With rev-vdW-DF2//r2SCAN+rVV10, we obtain for EtSH adsorbed on AlN(10-10), with one NH2 on each top Al and one H on each top N (intact molecule, surface coverage 1.08 nm^-2) (remark: not checked against measurements) an adsorption energy, defined as E(adsorbate/surface) − E(surface) − E(free adsorbate) of -0.41 eV.
With DFT (r2SCAN), we obtain for the F_i–V_Ge pair in Ge-I (at the measured lattice, charge -1, C1 but nearly Cs symmetry, atom: the defect's F, with 1 Ge as neighbours) (remark: the ground state's spin is unsure; a nearby empty level may soften the modes too much; another spin is lower in r2SCAN) a highest local vibrational mode (LVM) frequency with only this atom allowed to move of 518 cm^-1, a ν̃_E (intermediate-stiffness axis, all other atoms fixed) of 112 cm^-1 and an Einstein wavenumber along the softest principal axis (all other atoms fixed) of 103 cm^-1.
With DFT (r2SCAN), we obtain for an O atom (bonded to 2 In and 1 Ga; 2.67 Å from the defect) at an O vacancy (charge +2; the missing O was bonded to 2 In and 1 Ga; nearest metals In at 2.2 Å, Ga at 2.8 Å, In at 3.0 Å, Zn at 3.2 Å and Ga at 3.3 Å) in non-crystalline In–Ga–Zn oxide with [In]:[Ga]:[Zn] = 1:3:2 (remark: such values missed their lab check; a learned potential made the glass; the sign means little, as η is near 1) a C_Q (e²qQ/h) of ¹⁷O of -2.57 MHz and an EFG tensor asymmetry of 0.96.
Calculations on the band of the umbrella of CH3 bonded to Mo (one mode per cell) at the reacting site after the step O-MoCl4* + AlMe3 → O-MoMeCl3* + AlMe2Cl (earlier: MoCl5 binds at O-H and loses Cl as HCl) on α-cristobalite SiO2(101) surface with 4.9 single silanol groups per nm² (simulation cell of 1.6 nm²) with DFT (PBEsol) (remark: not checked against measurements; the product may have lower forms) yield an IIR per cell (E ⊥ surface) of 9.3 km/mol.
Calculations on a regular Si-Si bond with added H and OH near the interface of Si4O5N2 on Si(001) (1.0 Å into the Si from interface 1) with HISS (remark: one site in one model; a lower structure may be missing; not checked against measurements) yield a binding energy (positive if bound) relative to a free H atom and a free OH radical (charge 0 before and after) of 6.00 eV, a binding energy (positive if bound) relative to a free H atom and a free OH radical (Fermi level at the VBM of Si) of 6.00 eV, a binding energy (positive if bound) relative to a free H atom and a free OH radical (Fermi level at mid-gap of Si) of 6.00 eV and a binding energy (positive if bound) relative to a free H atom and a free OH radical (Fermi level at the CBM of Si) of 6.00 eV.
With r2SCAN+rVV10, we obtain for the reaction SnH3* + F* + H2(g) → SnH4* + HF(g) at a top Sn atom (originally bonded to 5 O and 1 F) on fluorinated rutile SnO2(110) (9.3 F/nm²) (cell area 1.29 nm²) (remark: not checked against measurements; a state may be metastable; sensitive to the slab's thickness; the last uptake includes an O atom's return to its site) a reaction energy of the ligand's uptake of 1.14 eV.
Calculations on the aqueous equilibrium [WO3(OH)]⁻ + C6H6O ⇌ [WO2(C6H5O)(OH)2]⁻ (ligand, in any protonation state: phenolate) with ωB97M-V/SMD//B3LYP-D4 with 12 explicit outer waters (remark: not checked against measurements, and ωB97M-V/SMD's mean absolute error on binding constants is 2.5 log units) yield a log10(Keq) at T = 25 °C of -1.2 and a standard Gibbs free energy change for the reaction at 25 °C of 6.8 kJ mol⁻¹.
With DFT (r2SCAN), we obtain for a Ga atom (bonded to 5 O; 3.49 Å from the defect) at an O vacancy holding two H (charge 0; as two H on metals; the missing O was bonded to 3 Ga; nearest metals Ga at 1.7 Å, Ga at 1.9 Å, Ga at 2.3 Å, Ga at 3.3 Å and Ga at 3.4 Å) in amorphous Ga-Zn oxide (Ga:Zn = 5:1) (remark: not checked against measurements; a learned potential made the glass; with the core hole its sign may differ) a Ga 1s binding energy shift without final-state effects, relative to the Ga average in the defect-free film of 0.18 eV and an initial-state chemical shift of the Ga 1s XPS binding energy from the same atom's defect-free value of 0.07 eV.